First-principles data

[DFT (r2SCAN)] amorphous oxide of Ga and Zn in the atomic ratio 1:5, Zn atom (bonded to 4 O; 3.97 Å from the defect) at interstitial H (charge -1; as a hydroxyl; nearest metals Ga at 2.4 Å, Zn at 2.5 Å, Zn at 2.5 Å, Zn at 2.6 Å and Zn at 3.0 Å) (remark: not checked against measurements; a learned potential made the glass; it may ionize in a larger cell; metals trap two of the electrons, and in HSE06 such forms are almost never as stable as charge +1; includes a lasting rearrangement of the glass; without the cell's charged background, about 0.2 eV higher per unit of positive charge; with the core hole its sign may differ): ΔEB(Zn 1s, initial state) with respect to the pristine-film Zn average = -0.31 eV, initial-state ΔBE(Zn 1s) vs. the same atom without the defect = -0.22 eV
[spin-polarized r2SCAN+rVV10 on geometries relaxed without spin] short-circuited TiN(111)/Hf0.5Zr0.5O2(001)/TiN(111) capacitor with a polar Pca2_1 film and Ti-terminated electrodes, 8 cation planes thick, ordered alloy, rock-salt TiN strained to fit the film, abrupt single-domain model, polarization counted from cubic fluorite, with 1/6 O removed for each outermost cation at its top interface, polarized away from the top interface (remark: not checked against measurements; the film became distorted at an interface; the reference film became distorted at an interface; includes any change in the interface's reconstruction): energy of the oxygen-poor interface relative to the stoichiometric one (uncorrected, chemical potential set by O2 at 0 K) = 5.96 eV per O removed
[PBE0-D3(BJ)//ωB97X-D3(BJ)] TeBr2⁻ formation by electron attachment to gas-phase TeOBr2 with loss of a neutral oxygen atom (remark: not checked against measurements): thermochemical threshold Eth(0 K) = 0.74 eV
[r2SCAN ΔSCF on r2SCAN+rVV10 geometries] Ru(0001), with a quarter layer of O in hcp hollows (2×2), surface Ru atom (bonded to 9 Ru, and to O of the adsorbate; 1.1 Å below the adsorbate-free surface's top heavy atom; one of 2 alike) beside adsorbed atomic O, coverage 0.99 per nm² (remark: a bond of the surface opens): EB(Ru 3d5/2) (EF = 0, calibrated to one experimental line) = 280.09 eV, Ru 3d5/2 core-level shift with respect to the substrate line = 0.10 eV, initial-state term of ΔEB(Ru 3d5/2) relative to the substrate line = 0.15 eV, final-state term of ΔEB(Ru 3d5/2) relative to the substrate peak = -0.05 eV
[r2SCAN-D4//ωB97X-D3(BJ)] the product complex of the gas-phase ligand exchange Mo(N(CH3)2)4 + SiH2Cl2 → Mo(N(CH3)2)3Cl + SiH2ClN(CH3)2, singlet (remark: not checked against measurements): relative enthalpy at 298 K (vs. separated reactants) = -66.0 kJ mol⁻¹
[TASK] near-interface oxygen vacancy in a-SiO2/a-InGaZnO4, 0.3 Å deep in the a-SiO2 layer measured from interface 1, bonded to 1 In, 1 Si and 1 Zn (remark: one site in one model; a metastable level in HSE06; a nearby site is lower; a lower state of another sort isn't counted; not converged with the cell's size; the same calculation in HSE06 missed its lab check): defect level (+2/+1) above EV of a-InGaZnO4 = 2.24 eV
[B3LYP-D4/C-PCM] second transition state in the aqueous cleavage of the Si-O bond of SiF2-O in the ring SiF2O(SiH2O)4 (a cluster model of SiO2) by HF with H3O⁺, 3 further explicit waters, etchant at 1 mol/L, its parts already together, associative path; at this point: H transfer: distance between the central Si and the leaving O = 1.838 Å, absolute value of the imaginary frequency = 384 1/cm
[r2SCAN+rVV10 on rev-vdW-DF2 geometries] bare Cu(111), ordered monolayer of the thiol C6H6S (R-SH → RS* + ½ H2, R = phenyl), 4.55 molecules per nm², 2 per cell (remark: not checked against measurements; without the metal adatoms that real thiolates bind): SAM formation energy per molecule vs the unfunctionalized surface and gas-phase precursor (negative if exothermic) = -1.59 eV